According to r2SCAN+D3(BJ)+SOC, Pt$_2$Pd$_4$GeSi$_2$ (No. 1) has a density of states within about 0.4 eV of the Fermi level of 0.212 states/eV per atom.